La4ScGa3O12 (space group P-1) (on the lattice of La4AlGa3O12) was studied in PET-OMat-S (machine-learned potential), where its G_VRH equals 84.97 GPa, its E_Hill equals 222.3 GPa, its ν_H equals 0.308, its polycrystalline longitudinal sound velocity equals 6.639 km/s, its transverse acoustic velocity v_T in polycrystalline form equals 3.498 km/s and its Debye temperature from elastic constants equals 509.0 K.
NNb2Zr (space group P4/nmm) was studied in PET-OMat-S (machine-learned potential), where its G_VRH equals 51.07 GPa, its E_Hill equals 140.2 GPa, its C11 equals 271.8 GPa, its C12 equals 130.3 GPa, its C13 equals 139.5 GPa and its C33 equals 293.7 GPa.
AgAlCu2Te4 (space group I-42m) was studied in MACE-MPA-0 (machine-learned potential), where its G_VRH equals 11.39 GPa, its E_Hill equals 31.54 GPa, its C11 equals 56.31 GPa, its C12 equals 41.25 GPa, its C13 equals 40.02 GPa and its C33 equals 53.93 GPa.
ISe2 (space group C2/m) was studied in rev-vdW-DF2 (remark: doubtful: the cell is unstable against strain in DFT), where its G_VRH equals 7.91 GPa, its E_Hill equals 21.03 GPa and its ν_H equals 0.329.
Within MACE-MPA-0 (machine-learned potential), CrTi2Zn (space group P4/mmm) is found to have a G_VRH of 37.37 GPa, an E_Hill of 101.0 GPa, a C11 of 179.3 GPa, a C12 of 68.14 GPa, a C13 of 95.90 GPa and a C33 of 137.5 GPa.
Within SevenNet-l3i5 (machine-learned potential), HfHgNi4 (space group F-43m) is found to have a G_VRH of 49.11 GPa, an E_Hill of 136.4 GPa, a C11 of 254.9 GPa, a C12 of 178.2 GPa, a C44 of 57.95 GPa and a ν_H of 0.388.
Within HISS, GaNb (space group Pnma) is found to have a G_VRH of 105.1 GPa, an E_Hill of 264.3 GPa, a frequency of the highest optical mode at Γ in the computed cell of 306.7 cm-1, a ν_H of 0.257, a polycrystalline longitudinal sound velocity of 6.223 km/s and a transverse acoustic velocity v_T in polycrystalline form of 3.559 km/s.
Nb2Pd2GeSi (space group Pmc21) was studied in PET-OMat-S (machine-learned potential), where its G_VRH equals 75.44 GPa, its E_Hill equals 198.8 GPa, its ν_H equals 0.318, its polycrystalline longitudinal sound velocity equals 5.669 km/s, its transverse acoustic velocity v_T in polycrystalline form equals 2.931 km/s and its Debye temperature from elastic constants equals 389.8 K.
Within PET-OMAD-S (machine-learned potential), CaPb2Te3 (space group P-3m1) (lattice fixed to that of SrPb2Te3) is found to have a G_VRH of 20.24 GPa, an E_Hill of 50.72 GPa, a C11 of 58.17 GPa, a C12 of 16.97 GPa, a C13 of 26.46 GPa and a C33 of 52.54 GPa.
PbSn2HgTe4 (space group Cmmm) was studied in PET-MAD-S 1.6 (machine-learned potential), where its G_VRH equals 16.84 GPa, its E_Hill equals 44.49 GPa, its ν_H equals 0.321, its polycrystalline longitudinal sound velocity equals 2.921 km/s, its transverse acoustic velocity v_T in polycrystalline form equals 1.500 km/s and its Debye temperature from elastic constants equals 157.5 K.
Ta2Au3 (space group I4/mmm) was studied in PET-MAD-S 1.6 (machine-learned potential), where its G_VRH equals 57.58 GPa, its E_Hill equals 154.5 GPa, its C11 equals 241.5 GPa, its C12 equals 133.7 GPa, its C13 equals 126.2 GPa and its C33 equals 216.5 GPa.
C5H5BrIN (space group P21/m) was studied in PET-MAD-S 1.6+D3(BJ) (machine-learned potential), where its G_VRH equals 4.26 GPa, its E_Hill equals 11.37 GPa and its ν_H equals 0.335.
MnRh2Ti (space group Pmmm) was studied in PET-OMat-S (machine-learned potential), where its G_VRH equals 67.42 GPa, its E_Hill equals 175.6 GPa, its ν_H equals 0.302, its polycrystalline longitudinal sound velocity equals 5.168 km/s, its transverse acoustic velocity v_T in polycrystalline form equals 2.752 km/s and its Debye temperature from elastic constants equals 376.3 K.
Within PET-OMAD-S (machine-learned potential), Nb10PdPt (space group C2/m) is found to have a G_VRH of 49.76 GPa, an E_Hill of 136.1 GPa, a ν_H of 0.367, a polycrystalline longitudinal sound velocity of 4.870 km/s, a transverse acoustic velocity v_T in polycrystalline form of 2.230 km/s and a Debye temperature from elastic constants of 290.9 K.
Within MACE-MPA-0 (machine-learned potential), BaNi2Si (space group P63/mmc) is found to have a G_VRH of 30.35 GPa, an E_Hill of 80.04 GPa, a C11 of 157.4 GPa, a C12 of 65.83 GPa, a C13 of 29.37 GPa and a C33 of 116.0 GPa.
Within PET-OMat-S (machine-learned potential), HgS4Te2Zn5 (space group R3) is found to have a G_VRH of 23.99 GPa, an E_Hill of 62.80 GPa, a C11 of 90.05 GPa, a C12 of 41.82 GPa, a C13 of 31.39 GPa and a C33 of 104.0 GPa.